Calculated properties

Q: What does r2SCAN+D3(BJ) give for BiAsSb2S6 [Cm, No. 8]?
A: The mean Bi–neighbor distance (3 nearest neighbors) is 2.593 Å and the mean As–neighbor distance (3 nearest neighbors) is 2.351 Å.